Computed values

With MACE-MPA-0 (machine-learned potential), we obtain for ordered Si0.5Sn0.5 (Pm-3m, no. 221) an energy relative to the P-3m1 phase of 313.3 meV atom⁻¹.